Simulation summary

| formula | space group | theory | remark | mean altermagnetic splitting in HSE06 [eV] |
|---|---|---|---|---|
| CaMn₂Sb₂ | I4₁md | a test of r²SCAN's magnetic order (no splitting calculated) | - | 0.000 |
| CuNi₂O₃ | C2 | a study of an altermagnet's splitting in HSE06 (with r²SCAN+U's k-mesh correction) | from a coarse k-mesh | 0.049 |